DFT results

SrIrGaAl3 (Pmma)
functional: r2SCAN
5d orbital population per Ir atom (occupied states): 8.2
DOS-weighted average of E − EF over occupied Ir 5d states: -3.37 eV
4s orbital population per Ga atom (occupied states): 1.1
DOS-weighted average of E − EF over occupied Ga 4s states: -6.28 eV
4p orbital population per Ga atom (occupied states): 2.4
DOS-weighted average of E − EF over occupied Ga 4p states: -3.24 eV

Cs2CaAt2Cl2 (I4/mmm)
functional: r²SCAN+rVV10 shifted to the HSE06 gap
direct-transition absorption onset at α = 1 × 10⁴ cm⁻¹: 4.66 eV
computed optical absorption onset relative to Eg: 0.04 eV
direct-transition absorption onset at α = 10 × 10⁴ cm⁻¹: 5.13 eV
α at 589 nm (direct transitions only): 0.00 per μm
maximum theoretical PV efficiency for a 0.5-micrometer-thick absorber (direct absorption only): 0.0 %

potassium cerium vanadium selenide K3Ce2VSe6 (C2/m)
functional: r²SCAN+rVV10
maximum integrated spin magnetization within an atomic sphere: 2.42 Bohr magnetons

manganese boride Mn3B (I-4)
functional: r2SCAN
3d orbital population per Mn atom (occupied states): 5.8
DOS-weighted average of E − EF over occupied Mn 3d states: -2.68 eV
2p orbital population per B atom (occupied states): 2.9
DOS-weighted average of E − EF over occupied B 2p states: -4.03 eV

CuAlBrCl3 (P1)
functional: r²SCAN with spin–orbit coupling
valence-band spin-splitting energy: 0.00 meV
spin-orbit-induced spin splitting in the conduction band: 0.00 meV

C7H11KO9S (P-1)
functional: r²SCAN+rVV10
absolute value of the nuclear quadrupole coupling constant of sulfur: 3.25 MHz
highest nuclear quadrupole resonance frequency of sulfur: 1.84 MHz

lithium iron niobium oxide Li4FeNbO6 (C2)
functional: r²SCAN+U
Vzz(Fe): 0.78 ×10²¹ V/m²
EFG asymmetry parameter η at the Fe site: 0.24
Vzz(Nb): 1.67 ×10²¹ V/m²
EFG asymmetry parameter η at the Nb site: 0.92
absolute value of the nuclear quadrupole coupling constant of niobium: 13.0 MHz
highest nuclear quadrupole resonance frequency of niobium: 2.00 MHz

SnSbO2Br (Cmcm)
functional: r2SCAN
computed band gap Eg: 1.80 eV

C13H13N3OS (P2_1)
functional: r²SCAN+rVV10
electron density-of-states effective mass: 14 m₀
CB effective density of states at 300 K: 1.4e+21 cm^-3
energy separation to the next conduction band: 0.00 eV
effective mass of a hole (m*h): 5.4 m₀
valence band DOS mass: 5.3 m₀
valence-band effective DOS at 300 K: 3e+20 cm^-3

Mg2Ru5P3 (Cmc21)
functional: r2SCAN
enthalpy of formation: -0.53 eV/atom

Au3GaSn intermetallic (P2_1/m)
functional: r2SCAN
Vzz(Ga): 6.27 ×10²¹ V/m²
EFG asymmetry parameter η at the Ga site: 0.03
absolute value of the nuclear quadrupole coupling constant of gallium: 25.9 MHz
highest nuclear quadrupole resonance frequency of gallium: 13.0 MHz
Vzz(Sn): 4.85 ×10²¹ V/m²
EFG asymmetry parameter η at the Sn site: 0.60

lithium calcium bismuth oxide Li2Ca3BiO6 (C2/m)
functional: r2SCAN
average Bader volume of Li: 3.6 Å3
average Bader volume of Ca: 11.2 Å3
average Bader volume of Bi: 15.7 Å3
average Bader volume of O: 16.0 Å3

Pd3Ag2Ga8 intermetallic (P2/m)
functional: r2SCAN
imaginary dielectric function ε2 (interband only) at 0.5 eV: 99
imaginary dielectric function ε2 (interband only) at 0.75 eV: 75
imaginary dielectric function ε2 (interband only) at 1 eV: 50
imaginary dielectric function ε2 (interband only) at 1.25 eV: 35
imaginary dielectric function ε2 (interband only) at 1.5 eV: 28
imaginary dielectric function ε2 (interband only) at 2 eV: 23

Na2Rh2GeS6 (C2/m)
functional: r2SCAN
bandgap (r2SCAN, SOC not included): 1.89 eV

NiIrGaAl intermetallic (P4mm)
functional: r2SCAN
mean Bader effective charge QB of Ni: -0.91 e
mean Bader effective charge QB of Ir: -1.75 e
mean Bader effective charge QB of Ga: 0.54 e
mean Bader effective charge QB of Al: 2.12 e

copper cobalt selenide CuCoSe4 (P2/m)
functional: r2SCAN
volume: 19.4 A^3/atom

Hf2CoP (P21/m)
functional: r2SCAN
N(EF): 0.60 per eV per atom

AgMn(SeO4)2 (P-1)
functional: r2SCAN
modulus of rigidity: 21.4 GPa
modulus of elasticity: 54.1 GPa
Poisson's ratio: 0.26
ρ_calc: 4.85 g/cm3
incompressibility K: 31.0 GPa
universal elastic anisotropy (AU): 1.4

lanthanum silver selenide LaAgSe2 (R-3m)
functional: HSE06
computed smallest direct gap: 2.81 eV
computed band gap with SOC: 2.55 eV

Ag2Zn3 (I4/mmm)
functional: r2SCAN
volume: 15.2 A^3/atom

sodium yttrium uranium sulfide Na3Y2US6 (C2/m)
functional: r2SCAN
net magnetic moment μ: 0.00 μB per atom

Zr4RuZn3 intermetallic (P4/mmm)
functional: r2SCAN
modulus of rigidity: 55.6 GPa
modulus of elasticity: 146 GPa
Poisson's ratio: 0.31
ρ_calc: 7.60 g/cm3
incompressibility K: 130 GPa
universal elastic anisotropy (AU): 0.41

Ca5Y intermetallic (P4/mmm)
functional: r2SCAN
d ln M/d ln V: 0.06
incompressibility K: 20.4 GPa

zirconium niobium boride ZrNbB3 (Cmcm)
functional: r2SCAN
R(450 nm): 49 %
R(550 nm): 52 %
R(633 nm): 52 %
R(650 nm): 52 %

silver mercury bromide AgHgBr3 (Cmc2_1)
functional: r²SCAN+rVV10 shifted to the HSE06 gap
long-wavelength refractive index: 2.12
high-frequency dielectric constant: 4.48
n(589 nm): 2.23
Δn(λ → ∞): 0.123
optical birefringence at 589 nm: 0.126
direct-transition absorption onset at α = 1 × 10⁴ cm⁻¹: 2.60 eV

potassium gallium germanide KGaGe (P-6m2)
functional: r²SCAN with spin–orbit coupling
bandgap (r2SCAN, SOC included): 0.23 eV

La3ScAu2 intermetallic (Ibam)
functional: r2SCAN
average Bader volume of La: 28.3 Å3
average Bader volume of Sc: 12.8 Å3
average Bader volume of Au: 40.4 Å3

Ca2PdAg intermetallic (P4/mmm)
functional: r2SCAN
C11: 79.3 GPa
C12: 35.6 GPa
C13: 35.2 GPa
C33: 69.5 GPa
C44: 23.5 GPa
C66: 22.8 GPa

lanthanum platinum bromide La7PtBr12 (R-3)
functional: r²SCAN+rVV10
volume: 34.9 A^3/atom

Ir5CuGa4 intermetallic (P4/mmm), Mössbauer signal from 193Ir nuclei
functional: r2SCAN
mean IS (vs. metallic Ir): -1.17 mm/s

Fe2C (Pnnm)
functional: r2SCAN
mean imaginary part of the interband dielectric function from 800 to 2500 nm: 35

AuSn2 (Pbca)
functional: r2SCAN
resistivity × MFP, worst axis: 35.3 ×10⁻¹⁶ Ω m²